r2SCAN+rVV10//rev-vdW-DF2 gives H2 adsorbed on Ru(0001) precovered with 1.3 dmpd per nm² (1.59 nm² cell, dmpd: 2,4-dimethylpentadienyl) (remark: the same calculation in rev-vdW-DF2 missed its lab check on clean surfaces) an adsorption energy E_ads (negative = bound) of -0.68 eV.
rev-vdW-DF2//r2SCAN+rVV10 predicts that 2,2,6,6-tetramethyl-3,5-heptanedione (enol) adsorbed on amorphous Si3N4 with 4.3 NH2 and 4.3 NH per nm² (coverage 0.43 per nm², intact) (remark: not checked against measurements; one small patch, and a learned potential made the glass; the surface is metastable, as it has a lower form; at best metastable, as a reacted form is lower in r2SCAN+rVV10) has an adsorption energy (negative if bound) of -0.74 eV.
RPA@PBEsol//r2SCAN+rVV10 predicts that AlMe3 adsorbed on fluorinated α-Al2O3(0001), with 15.3 bridging F per nm² (molecular adsorption, coverage 0.73 nm⁻²) (remark: not checked against measurements; counts from the monomer, though the vapour can be largely dimers) has an adsorption energy (negative if bound) of -0.23 eV.
optB88-vdW//rev-vdW-DF2 gives N2H4/Rh(211) (remark: the same calculation in rev-vdW-DF2 missed its lab check) an adsorption energy E_ads (negative = bound) of -1.76 eV and a formation energy ΔEf with respect to gaseous NH3 and H2 of 0.13 eV.
RPBE-D3//r2SCAN+rVV10 gives Co(CO)3(NO) on Si(100)-(2×1) with each dimer atom capped by a single Cl (molecular adsorption, coverage 0.85 nm⁻²) (remark: not checked against measurements) an adsorption energy (negative if bound) of -0.27 eV.
vdW-DF2 predicts that GaMe3 adsorbed on TiN(111), with a full layer of NH in the places of the next N (molecular adsorption, coverage 1.08 nm⁻²) (remark: not checked against measurements; an idealized termination) has an adsorption energy (negative if bound) of -0.51 eV.
HSE06-D3//r2SCAN+rVV10 gives PhSH adsorbed on hydroxylated anatase TiO2(001), with 4.7 terminal OH per nm² (molecular adsorption, coverage 0.78 nm⁻²) (remark: not checked against measurements; the real surface's reconstruction is left out) an adsorption energy (negative if bound) of -1.00 eV.
rev-vdW-DF2//r2SCAN+rVV10 predicts that HBr over fluorinated m-HfO2(001) (7.6 F_br per nm²) (molecular adsorption, coverage 0.95 nm⁻²) (remark: not checked against measurements; one of several forms of this termination; the surface is metastable, as it has a lower form; at best metastable, as a reacted form is lower in r2SCAN+rVV10) has an adsorption energy (negative if bound) of -0.49 eV.
r2SCAN+rVV10 gives O3 adsorbed on α-cristobalite SiO2(101) with a mixed termination of 2.4 trimethylsiloxy and 2.4 OH nm⁻² (molecular adsorption, coverage 0.61 nm⁻²) (remark: not checked against measurements; one of several forms of this termination; at best metastable, as a reacted form is lower in r2SCAN+rVV10) an adsorption energy (negative if bound) of -0.41 eV.
vdW-DF2 predicts that tricarbonyl(1,3-cyclohexadiene)ruthenium adsorbed on bare RuO2(110) (coverage 0.85 per nm², intact) (remark: the same calculation in r2SCAN+rVV10 missed its lab check; partly dissociated, with a bond stretched by over 18%) has an adsorption energy (negative if bound) of -1.42 eV.
RPBE-D3//r2SCAN+rVV10 predicts that RuO4-adsorbed hydroxylated m-ZrO2 (-111) surface, 4.5 bridging OH groups/nm² (molecular adsorption, coverage 0.75 nm⁻²) (remark: not checked against measurements; a bond of the surface opens) has an adsorption energy (negative if bound) of -0.71 eV.
rev-vdW-DF2//r2SCAN+rVV10 gives HF adsorbed on a free monolayer of WSe2 (coverage 0.66 per nm², intact) (remark: not checked against measurements) an adsorption energy (negative if bound) of -0.14 eV.
r2SCAN+rVV10//rev-vdW-DF2 gives HCOOH_ads on molybdenum (111) (remark: the same calculation in rev-vdW-DF2 missed its lab check) an adsorption energy E_ads (negative = bound) of -1.97 eV and a formation energy w.r.t. H2O(g) + CH4(g) + H2(g) of 0.28 eV.
r2SCAN+rVV10 gives atomic F adsorbed on fluorinated wurtzite ZnO(0001), with 5.6 bridging F per nm² (surface concentration 0.92E14 cm-2) (remark: not checked against measurements; the program warned about an electronic state; a self-trapped state could be lower; the gap nearly closes, so it's sensitive to the cell and method; the slab has an unscreened polarization field) an adsorption energy (negative if bound) of -2.77 eV and an adsorption energy using one-half the total energy of free F2 as the zero of -1.91 eV.
RPBE//rev-vdW-DF2 gives AlCpI2 adsorbed on Al/Sc-terminated Al3Sc(111) (remark: the same calculation in rev-vdW-DF2 missed its lab check) an adsorption energy E_ads (negative = bound) of -0.89 eV and a formation energy referenced to solid Al and gas-phase CH4, HI and H2 of 3.73 eV.
rev-vdW-DF2//r2SCAN+rVV10 gives BCl3 on hydroxylated β-Ga2O3(010) (5.8 terminal and 5.8 bridging OH per nm²) (molecular adsorption, coverage 0.73 nm⁻²) (remark: not checked against measurements; a bond of the surface opens) an adsorption energy (negative if bound) of -1.38 eV.